Calculated properties

InGaZnO4 (amorphous, low density, 5.53 g/cm³), Ga atom (bonded to 4 O; 2.50 Å from the defect) at an O vacancy (charge 0; the missing O was bonded to 1 In and 2 Ga; nearest metals Ga at 1.5 Å, In at 1.7 Å, Ga at 2.5 Å, Zn at 3.3 Å and In at 3.4 Å); DFT (r2SCAN) (remark: not checked against measurements; a learned potential made the glass; with the core hole its sign may differ); initial-state Ga 1s binding energy relative to the average for gallium in the defect-free film: 0.12 eV; Ga 1s binding energy shift in the initial-state approximation, relative to the same atom without the defect: 0.49 eV
amorphous Ga2O3, Ga atom (bonded to 5 O; 3.37 Å from the defect) at an O vacancy holding one H (charge +1; as H on metal; the missing O was bonded to 3 Ga; nearest metals Ga at 1.7 Å, Ga at 2.5 Å, Ga at 2.6 Å, Ga at 3.6 Å and Ga at 3.6 Å); DFT (r2SCAN) (remark: not checked against measurements; a learned potential made the glass; includes a lasting rearrangement of the glass; without the cell's charged background, about 0.2 eV higher per unit of positive charge; with the core hole its sign may differ); initial-state Ga 1s binding energy relative to the average for gallium in the defect-free film: -0.34 eV; Ga 1s binding energy shift in the initial-state approximation, relative to the same atom without the defect: -0.06 eV